Calculated properties

A (11-21)-oriented surface of OsLuGe (P-62m) was studied in RPBE, where its DFT (RPBE) adsorption energy for N* equals -0.71 eV.